Calculated properties

Sr2P2O7 (C2/m); LDA (remark: doubtful: it includes the strain energy of another functional's geometry); formation energy per atom -3.09 eV atom⁻¹
GaMn (P213), at 10 GPa; SCAN; magnetic moment per atom 1.54 Bohr magnetons per atom